With transition-state theory on optB88-vdW//r²SCAN+rVV10, we obtain for the reaction [C5H13O2Si]* + Ru(chd)(CO)3 → [C5H13O2Si]Ru(chd)(CO)2* + CO (Ru(chd)(CO)3 = tricarbonyl(1,3-cyclohexadiene)ruthenium) at a full inhibitor layer of trimethoxy(propyl)silane (bound by Si(nPr)(OMe)3 + H* → SiC5H13O2* + CH4O; 2.8 per nm²) on amorphous SiO2 with 4.1 OH per nm² (1.45 nm² cell, gas at 10 Pa) (remark: not checked against measurements; an unconfirmed saddle; one patch of a glass that a learned potential made; the slab has a lower form; with estimated vibrations) a log10 of the net rate per site in s⁻¹, ignoring competing reactions (150 °C) of -14.8, a log10 of the net rate per site in s⁻¹, ignoring competing reactions (250 °C) of -12.0 and a log10 of the net rate per site in s⁻¹, ignoring competing reactions (350 °C) of -10.1.